First-principles data

DFT-r2SCAN predicts that barium monoferrite (BaFe<sub>2</sub>S<sub>4</sub>) has a minimum Fe–S interatomic distance of 2.22 Å and a minimum Ba–S interatomic distance of 3.31 Å.

DFT-r2SCAN gives NbO<sub>2</sub> (niobium oxide) [C2/m] a minimum Nb–O interatomic distance of 1.78 Å.

DFT-r2SCAN gives La<sub>3</sub>InS<sub>6</sub> (lanthanum indium sulfide) [P2<sub>1</sub>2<sub>1</sub>2] a minimum In–S interatomic distance of 2.45 Å and a minimum La–S interatomic distance of 2.88 Å.

r2SCAN+rVV10 gives InSb2Te4 [R-3m] a minimum Sb–Te interatomic distance of 3.01 Å and a minimum In–Te interatomic distance of 3.07 Å.

r2SCAN+rVV10 predicts that rhombohedral UH2Br [R-3m, no. 166] has a minimum U–H interatomic distance of 2.24 Å and a minimum H–Br interatomic distance of 2.98 Å.

r2SCAN+rVV10 gives YbSiTe<sub>3</sub> [R-3] a first-neighbor distance r(Si–Si) of 2.30 Å, a minimum Si–Te interatomic distance of 2.52 Å and a minimum Yb–Te interatomic distance of 3.08 Å.

r2SCAN+rVV10 gives Au(O<sub>2</sub>)F [C222<sub>1</sub>] a first-neighbor distance r(O–O) of 1.32 Å, a minimum Au–O interatomic distance of 1.99 Å and a minimum Au–F interatomic distance of 2.08 Å.

r2SCAN+rVV10 predicts that PdPoBr<sub>2</sub> [P2<sub>1</sub>/m] has a minimum Pd–Br interatomic distance of 2.61 Å, a minimum Pd–Po interatomic distance of 2.67 Å and a minimum Po–Br interatomic distance of 2.98 Å.

DFT-r2SCAN gives CaB<sub>2</sub>C<sub>2</sub> [I4/mcm] a minimum B–C interatomic distance of 1.53 Å and a minimum Ca–C interatomic distance of 2.73 Å.

r2SCAN+rVV10 gives SnSbSe<sub>3</sub> [R3m] a minimum Sn–Se interatomic distance of 2.75 Å and a minimum Sb–Se interatomic distance of 2.79 Å.

DFT-r2SCAN predicts that KScMo2O8 [P-3m1] has a minimum Mo–O interatomic distance of 1.72 Å, a minimum Sc–O interatomic distance of 2.09 Å and a minimum K–O interatomic distance of 2.85 Å.

r2SCAN+rVV10 predicts that KZnSb [P63/mmc] has a minimum Zn–Sb interatomic distance of 2.60 Å and a minimum K–Sb interatomic distance of 3.67 Å.

DFT-r2SCAN predicts that monoclinic YNbO<sub>4</sub> has a minimum Nb–O interatomic distance of 1.85 Å and a minimum Y–O interatomic distance of 2.31 Å.

r2SCAN+U gives β-CrAsO<sub>4</sub> a minimum As–O interatomic distance of 1.66 Å and a minimum Cr–O interatomic distance of 1.93 Å.

r2SCAN+U gives Ba8V7O22 [C2/m] a minimum V–O interatomic distance of 1.70 Å and a minimum Ba–O interatomic distance of 2.62 Å.

DFT-r2SCAN predicts that chalcopyrite MgGeP<sub>2</sub> has a minimum Ge–P interatomic distance of 2.33 Å and a minimum Mg–P interatomic distance of 2.54 Å.

r2SCAN+rVV10 gives LaFeP (lanthanum iron phosphide) [P4/nmm] a minimum Fe–P interatomic distance of 2.22 Å and a minimum La–P interatomic distance of 3.00 Å.

r2SCAN+rVV10 gives hexagonal Ge<sub>2</sub>Sb<sub>2</sub>Te<sub>5</sub> a minimum Ge–Te interatomic distance of 2.81 Å and a minimum Sb–Te interatomic distance of 2.99 Å.

r2SCAN+rVV10 predicts that the Sr-Pd-Pt compound Sr<sub>6</sub>PdPt [Amm2] has a minimum Sr–Pt interatomic distance of 3.04 Å and a minimum Sr–Pd interatomic distance of 3.08 Å.

r2SCAN+U gives perovskite InCrO<sub>3</sub> a minimum Cr–O interatomic distance of 1.97 Å and a minimum In–O interatomic distance of 2.14 Å.

DFT-r2SCAN predicts that Ti<sub>3</sub>MoC<sub>4</sub> (titanium molybdenum carbide) [R-3m] has a minimum Ti–C interatomic distance of 2.16 Å and a minimum Mo–C interatomic distance of 2.17 Å.

r2SCAN+rVV10 gives Ba2RuRhGe2 [P-4m2] a minimum Rh–Ge interatomic distance of 2.47 Å, a minimum Ru–Ge interatomic distance of 2.47 Å and a minimum Ba–Ge interatomic distance of 3.34 Å.

r2SCAN+rVV10 gives AgZnGaTe<sub>3</sub> (silver zinc gallium telluride) [Cm] a minimum Ga–Te interatomic distance of 2.58 Å, a minimum Zn–Te interatomic distance of 2.60 Å and a minimum Ag–Te interatomic distance of 2.75 Å.

r2SCAN+U predicts that β-NiC<sub>2</sub>O<sub>4</sub> has a minimum C–O interatomic distance of 1.25 Å and a minimum Ni–O interatomic distance of 1.98 Å.